Computed values

Q: What does r²SCAN give for the (111) surface of Na2TeO4 (Pbam)?
A: The surface energy is 0.62 J/m2.

Task: estimate the r²SCAN result for Co2IrPt (Cmcm, #63).
Answer: magnetic moment 1.35 μB/atom

Task: estimate the r2SCAN+rVV10 result for HoErHfB6 (P6mm, #183).
Answer: density 9.64 g/cm³ and states at Fermi level 0.245 per eV per atom

Task: estimate the r2SCAN+rVV10 result for Bi2Ge3Te6 (R-3m).
Answer: density 7.01 g/cm³, energy above competing phases 43 meV/atom and cohesive energy 3.07 eV/atom
As measured, it has a density of 7.111 g/cm³ (trigonal, calculated from lattice parameters).